Simulation summary

When polar orthorhombic (Pca21) ZrO₂ with Sr on 3.12% of the cation sites and Ta on 6.25% of the cation sites (stress-free, one quasi-random Zr29Ta2SrO64 cell) is calculated with r²SCAN+rVV10 (remark: not checked against measurements), the theoretical E_gap (counting any defect levels) is 4.10 eV. When an In atom (bonded to 6 O; 2.89 Å from the defect) at an O vacancy holding one H (charge +1; as H on metal; the missing O was bonded to 2 In, 1 Ga and 1 Zn; nearest metals Ga at 1.7 Å, Zn at 2.0 Å, In at 2.6 Å, In at 2.9 Å and Ga at 3.2 Å) in InGaZnO₄ (amorphous, low density, 5.53 g/cm³) is calculated with r2SCAN meta-GGA (remark: not checked against measurements; a learned potential made the glass; without the cell's charged background, about 0.2 eV higher per unit of positive charge; with the core hole its sign may differ), the initial-state indium 1s core-electron binding energy minus its mean value in the film without defects is 0.03 eV and the initial-state indium 1s core-electron binding energy minus that of the same atom without the defect is -0.15 eV. We ran rev-vdW-DF2 on the surface reaction Al(C₂H₅)(ads) + H(ads) → Al(ads) + C₂H₆(ads) on Al/Sc-terminated Al₃Sc(111) (remark: this method missed its lab check) and found that its barrier height from the separately adsorbed reactants is 1.92 eV. When the fluorine-vacancy pair (FO–VO) in sinoite (disilicon dinitride oxide) (charge +1, atom: F with 2 Si at 1.78 to 1.79 Å, part of the defect) is calculated with HSE06 ΔSCF on r²SCAN geometries (remark: such values missed their lab check, which had only other elements), the F 1s binding energy minus that of fluorine substituting for oxygen in charge state +1 is -0.03 eV. We ran optB88-vdW//rev-vdW-DF2 on *CH₃CHCH₂ → *CH₃CHCH + *H on the Al/Co-terminated CoAl(110) facet (remark: not checked against measurements) and found that its ΔEr (each adsorbed species calculated separately) is -0.21 eV. When the band of the wag of CH2 bonded to C and N (mixed with the umbrella of CH3 bonded to C; 2 modes per cell) at the reacting site after the step N-H* + Hf(NEtMe)4 → N-Hf(NEtMe)3* + HNEtMe on β-Si3N4(0001) with 6.0 NH2 and 6.0 NH per nm² (1.5 nm² cell) is calculated with DFT (PBEsol) (remark: not checked against measurements; the product may have lower forms), the IR intensity per cell with the field normal to the surface is 0.4 km/mol. When the reaction CH3O* → HCHO* + H* on Si-terminated IrSi(011) (axes b < a < c) is calculated with optB88-vdW//rev-vdW-DF2 (remark: the same calculation in rev-vdW-DF2 missed its lab check), the transition-state energy relative to the adsorbed reactant is 1.46 eV. When one Mn atom on free-standing monolayer 1H-WS2 with two S vacancies, one in each face and as close as they can be is calculated with HSE06+rVV10 on r²SCAN+rVV10 geometries (remark: not checked against measurements; assumes that the spin changes freely), the Eb for penetration through the sheet, from the landing site is 4.85 eV. When substitutional arsenic on the aluminum site (AsAl) in zinc-blende aluminum phosphide (charge +2, no free-carrier scattering) is calculated with PBEsol (partly with r²SCAN force constants) + T-matrix and Boltzmann transport (remark: the same calculation in r2SCAN missed its lab check on dopants that give free carriers; the defect's scattering is probably a little low), the phonon thermal conductivity at 300 K and a defect density of 1 × 10¹⁷ cm⁻³ is 82.6 W/mK, the lattice component of the thermal conductivity at 300 K with 1 × 10¹⁸ defects per cm³ is 81.9 W/mK, the lattice thermal conductivity κl (300 K, 1e19 defects/cm³) is 76.0 W/mK, the phonon thermal conductivity at 300 K and a defect density of 1 × 10²⁰ cm⁻³ is 50.2 W/mK and the κph (T = 300 K, n_def = 1 × 10²¹ cm⁻³) is 20.1 W/mK. We ran r²SCAN+rVV10 on the reaction Zr(HCOO)3* + F* → Zr vacancy + ZrF(HCOO)3(g) at a top Zr atom (originally bonded to already come out onto the surface, 6.4 Å from its site, and has 6 F) on fluorinated monoclinic ZrO2(-111), with 18.0 F per nm² (in a rebuilt form of the surface, 1.33 nm² cell) (remark: not checked against measurements; includes a rearrangement of the surface; the surface has many rebuilt forms, and lower ones may exist; the surface is metastable, as it has a lower form) and found that its energy to desorb the etch product is 3.80 eV. We ran r2SCAN meta-GGA on ZrO₂:Ca (Pca2₁, 3.12% cation-site substitution, 1.56% of O sites vacant for charge balance) (stress-free, one quasi-random Zr31CaO63 cell) (remark: not checked against measurements) and found that its K_VRH is 201 GPa and its shear modulus (Voigt–Reuss–Hill average) is 99 GPa. We ran binary-encounter-Bethe (BEB) theory on Hartree-Fock orbitals with an ωB97M-V threshold on gaseous SnCl2(NH2) (name: amidodichlorotin) (remark: not checked against measurements) and found that its Maxwellian electron-impact ionization rate coefficient at Te = 2 eV is 3e-16 m³/s, its Maxwellian electron-impact ionization rate coefficient at Te = 3 eV is 2.5e-15 m³/s, its Maxwellian electron-impact ionization rate coefficient at Te = 5 eV is 1.7e-14 m³/s and its Maxwellian electron-impact ionization rate coefficient at Te = 10 eV is 8.8e-14 m³/s.